DFT results

Q: What does PBE give for CuAu-ordered GaSb0.5As0.5 (#115) (-0.5% biaxial strain parallel to (001))?
A: The strain energy per atom is 0.454 meV/atom and the direction-averaged in-plane stress σ_ip (positive for tension) is -0.456 GPa.

Task: estimate the BLYP+D3 result for CdZnSeTe (#25) (-1.6% biaxial strain parallel to (100)).
Answer: strain energy per atom 3.784 meV/atom and direction-averaged in-plane stress σ_ip (positive for tension) -1.280 GPa